Simulation summary

According to r2SCAN+rVV10, a Br atom (bonded to In of the surface) of reacted HBr (split into Br (on In) and H (on As)) on bare In0.5Ga0.5As(110) (coverage 0.69 per nm²) (remark: the alloy is an ordered stand-in; other products may be lower) has a bond length between adsorbate Br and surface In of 2.56 Å and a perpendicular height above the outermost heavy atom of the adsorbate-free substrate of 1.5 Å.